Formula & Symmetry & System & Functional & Remark & Result \\
\hline
Ba$_{2}$Cu$_{2}$Se$_{5}$Zr & C2/m & at 300 K & r2SCAN+rVV10 & - & lattice thermal conductivity κ$_{L}$ 1.6 W m⁻¹ K⁻¹; phonon thermal conductivity of the isotopically pure crystal 1.6 W m⁻¹ K⁻¹; phonon thermal conductivity for a grain size of 100 nm 1.3 W m⁻¹ K⁻¹; lattice thermal diffusivity (D$_{lat}$) 0.99 mm²/s; C$_{V}$ 1.62 MJ/(m³ K); mode-heat-capacity-weighted average anharmonic linewidth as a percentage of frequency 3.9 \\
ullmannite-type IrSbSe & P2$_{1}$3 & - & DFT (r2SCAN) & without LO-TO splitting & highest-frequency Γ mode without LO–TO splitting 238 cm⁻¹ \\